| formula | symmetry | theory | result |
|---|---|---|---|
| Tl3PrNd2Se6 | C2/m, monoclinic | r2SCAN+rVV10 | occupied Se 4p band center relative to the valence band maximum -2.46 eV |
| Zr6As2S | C2/m | DFT-r2SCAN | ρ × λ (worst axis) 30.2 ×10⁻¹⁶ Ω m² |
| LiGd2AsS2 | Immm, orthorhombic | DFT-r2SCAN | net spin moment 0.00 μB/atom |
| SnGe2O6 | C2/c, monoclinic | DFT-r2SCAN | average partial charge on tin by Bader partitioning 2.64 e; average partial charge on germanium by Bader partitioning 2.55 e; average partial charge on oxygen by Bader partitioning -1.29 e |
| K2MgBr6 | C2/m, monoclinic | r2SCAN+rVV10 | potassium electric field gradient (Vzz) 1.85 ×10²¹ V/m²; K-site field-gradient asymmetry parameter 0.81; magnitude of the K quadrupole coupling constant 2.69 MHz; frequency of the uppermost K NQR line 1.48 MHz; magnesium electric field gradient (Vzz) -2.45 ×10²¹ V/m²; Mg-site field-gradient asymmetry parameter 0.54 |
| Mn2Pd3 | I4/mmm, tetragonal | DFT-r2SCAN | manganese 3d occupation number per atom 5.4; normalized first moment of the occupied Mn 3d projected density of states about EF -3.45 eV; palladium 4d occupation number per atom 9.4; normalized first moment of the occupied Pd 4d projected density of states about EF -3.08 eV |
| CaBi2Se4 | R-3m, rhombohedral | DFT-HSE06 | computed electronic band gap 1.31 eV |
| SrAgTeBr | R-3m, rhombohedral | r2SCAN+rVV10 | hole effective mass mh* in the (001) plane 0.78 m_e; effective hole mass along the crystallographic c axis 44 m_e |
| Na2In3GaBr6 | C2/m, monoclinic | r2SCAN+rVV10 | electron DOS effective mass 0.62 m_e; electron effective density of states (Nc) at room temperature 1.2e+19 cm⁻³; energy difference between the first and second conduction bands 0.24 eV; hole effective mass mp* 0.45 m_e; valence band DOS mass 0.68 m_e; VB effective density of states at room temperature 1.4e+19 cm⁻³ |
| Na2MgGeO4 | Pc, monoclinic | DFT-r2SCAN | magnesium electric field gradient (Vzz) 0.33 ×10²¹ V/m²; Mg-site field-gradient asymmetry parameter 0.10; magnitude of the Mg quadrupole coupling constant 1.57 MHz; frequency of the uppermost Mg NQR line 0.471 MHz; germanium electric field gradient (Vzz) -0.47 ×10²¹ V/m²; Ge-site field-gradient asymmetry parameter 0.90 |
| HfCoAl2 | Cmcm, orthorhombic | DFT-r2SCAN | elastic modulus c11 233 GPa; elastic modulus c12 86.7 GPa; elastic modulus c13 132 GPa; elastic modulus c22 268 GPa; elastic modulus c23 92.9 GPa; elastic modulus c33 212 GPa |
| Hg4MnTe5 | I-4 | r2SCAN+rVV10 | electron DOS effective mass 0.040 m_e; electron effective density of states (Nc) at room temperature 2e+17 cm⁻³; separation between the lowest conduction band and the next one of the same spin 1.18 eV; hole effective mass mp* 0.75 m_e; valence band DOS mass 1.8 m_e; VB effective density of states at room temperature 6.2e+19 cm⁻³ |